Simulation summary

Compound & Space group & Functional & Computed bandgap [eV] \\
\hline
triclinic K$_{3}$RbSnGeAs$_{4}$ & P1 & RS-DDH & 1.8 \\